Computed values

When TiP$_{2}$H$_{8}$Br$_{6}$ (P-3m1) is calculated with r2SCAN+SOC, the valence-band spin splitting is 0.00 meV, the valence-band spin-splitting coefficient α is 0.00 eV Å, the conduction-band spin splitting is 0.00 meV and the linear spin-splitting coefficient of the conduction band is 0.00 eV Å.
We ran DFT (r2SCAN) on Sr2MgPt3Sb4 (P-4m2) and found that its interband ε$_{2}$ averaged over 800–2500 nm is 26.